NbSi2Ti2 (P4/mbm)
functional: r²SCAN
DOS within ~0.4 eV of E_F: 0.478 states/eV per atom

Ta4Cr3RuN4 (I4mm)
functional: mBEEF
remark: doubtful
DOS within ~0.4 eV of E_F: 0.435 states/eV per atom

TaPt4 (I4/m)
functional: HSE06
DOS within ~0.4 eV of E_F: 0.727 states/eV per atom

AsPRu4Si2Sr2 (Amm2)
functional: MS1
DOS within ~0.4 eV of E_F: 0.444 states/eV per atom
alloy formation enthalpy from the I4mm parent compounds SrRu2SiP and SrRu2SiAs: -0.231 meV per atom

Cu2Ti (P6/mmm)
functional: PBEsol
DOS within ~0.4 eV of E_F: 0.701 states/eV per atom

PtB (C2/m)
functional: HISS
DOS within ~0.4 eV of E_F: 0.169 states/eV per atom

AlGa3NbZr (R3m)
functional: SCAN+rVV10
DOS within ~0.4 eV of E_F: 0.346 states/eV per atom
alloy formation enthalpy from the F-43m parent compounds ZrNbAl4 and ZrNbGa4: -36.59 meV per atom

La6AsP3 (Cm)
functional: PBEsol
DOS within ~0.4 eV of E_F: 0.853 states/eV per atom
Γ-point frequency of the computational cell's topmost phonon branch: 267.9 1/cm
alloy formation enthalpy from the P-3m1 parent compounds La3P2 and La3As2: 1.610 meV per atom

HfGeSe4 (I41/a), +1.2% uniaxial strain along [100]
functional: PBEsol
DOS within ~0.4 eV of E_F: 0.290 states/eV per atom
E_strained − E_unstrained: 0.879 meV per atom
uniaxial stress (tension positive): 1.008 GPa

BaCu2O3 (Cmmm)
functional: SCAN
DOS within ~0.4 eV of E_F: 0.295 states/eV per atom

Nb2PtS8Ti (P3m1), -1.2% biaxial strain in the (0001) plane
functional: HSE12s+SOC
DOS within ~0.4 eV of E_F: 0.284 states/eV per atom

Ge7Pb3Si4 (R3m), on the lattice of Sn3Si4Ge7
functional: r²SCAN
DOS within ~0.4 eV of E_F: 0.141 states/eV per atom

Al5Co (I4/mcm)
functional: r²SCAN
DOS within ~0.4 eV of E_F: 0.288 states/eV per atom

CaNi2Si2Sr (P4mm)
functional: PBEsol
DOS within ~0.4 eV of E_F: 0.696 states/eV per atom
Γ-point frequency of the computational cell's topmost phonon branch: 332.9 1/cm

GaMnSn (I4mm), +1% biaxial strain in the (001) plane
functional: HISS
DOS within ~0.4 eV of E_F: 0.367 states/eV per atom
largest local spin magnetic moment μ_spin: 4.601 Bohr magnetons

Au2CuSbSe4 (I-4)
functional: r²SCAN
DOS within ~0.4 eV of E_F: 0.361 states/eV per atom
Γ-point frequency of the computational cell's topmost phonon branch: 195.1 1/cm

Ag2Ca4Ir3Rh (Cm)
functional: r²SCAN
DOS within ~0.4 eV of E_F: 0.566 states/eV per atom
Γ-point frequency of the computational cell's topmost phonon branch: 237.7 1/cm
alloy formation enthalpy from the Immm parent compounds Ca2Rh2Ag and Ca2Ir2Ag: 8.179 meV per atom

Ca2MgSr (Cmmm)
functional: SG4
DOS within ~0.4 eV of E_F: 1.107 states/eV per atom

B4TaZr (P6/mmm), 2 + 2 superlattice
functional: r²SCAN
DOS within ~0.4 eV of E_F: 0.186 states/eV per atom

AlPd3 (Immm)
functional: HSE06
DOS within ~0.4 eV of E_F: 0.292 states/eV per atom

As2BiSc4Te (Cmmm)
functional: PBEsol
DOS within ~0.4 eV of E_F: 0.328 states/eV per atom
arithmetic mean of the Voigt and Reuss shear moduli: 47.31 GPa
E_Hill: 118.3 GPa
Γ-point frequency of the computational cell's topmost phonon branch: 272.8 1/cm
alloy formation enthalpy from the Cmmm parent compounds Sc4Bi3Te and Sc4As3Te: 85.06 meV per atom
ν_VRH: 0.250

NbRuTaV (Imma)
functional: AM05
DOS within ~0.4 eV of E_F: 0.670 states/eV per atom

CMoN2Ta2 (Ama2)
functional: LDA
DOS within ~0.4 eV of E_F: 0.220 states/eV per atom

AgCsF5K (Pmmm)
functional: TASK
DOS within ~0.4 eV of E_F: 0.441 states/eV per atom

AuCo3FeTi (R3m)
functional: r²SCAN
remark: doubtful
DOS within ~0.4 eV of E_F: 0.766 states/eV per atom
spin polarization around the Fermi energy: -41.61 %
Γ-point frequency of the computational cell's topmost phonon branch: 343.4 1/cm
largest local spin magnetic moment μ_spin: 2.877 Bohr magnetons
alloy formation enthalpy from the F-43m parent compounds TiCo4Au and TiFe4Au: -38.43 meV per atom

Se3TaTeW (Pm)
functional: rVV10
DOS within ~0.4 eV of E_F: 0.477 states/eV per atom

layered LiMoO2 (R-3m)
functional: vdW-DF-cx
DOS within ~0.4 eV of E_F: 0.251 states/eV per atom

AlCo2Ni (P4/mmm)
functional: rVV10
DOS within ~0.4 eV of E_F: 1.178 states/eV per atom
spin polarization around the Fermi energy: -63.39 %
largest local spin magnetic moment μ_spin: 1.371 Bohr magnetons

CrIr2Ru4Ti (Cmmm)
functional: PBEsol
DOS within ~0.4 eV of E_F: 0.971 states/eV per atom
arithmetic mean of the Voigt and Reuss shear moduli: 165.4 GPa
E_Hill: 421.4 GPa
Γ-point frequency of the computational cell's topmost phonon branch: 252.3 1/cm
alloy formation enthalpy from the P4/mmm parent compounds TiCrIr6 and TiCrRu6: -32.81 meV per atom
ν_VRH: 0.274

AlCo2Ga5Ti4 (I4mm)
functional: HSE06
DOS within ~0.4 eV of E_F: 0.461 states/eV per atom
spin polarization around the Fermi energy: -21.14 %
largest local spin magnetic moment μ_spin: 1.425 Bohr magnetons

Hf2SiGe (Pmn21)
functional: LDA
DOS within ~0.4 eV of E_F: 0.279 states/eV per atom

Co4Si4TiZr3 (I4mm)
functional: r²SCAN
DOS within ~0.4 eV of E_F: 0.640 states/eV per atom
Γ-point frequency of the computational cell's topmost phonon branch: 421.0 1/cm
alloy formation enthalpy from the P4/nmm parent compounds ZrCoSi and TiCoSi: 16.02 meV per atom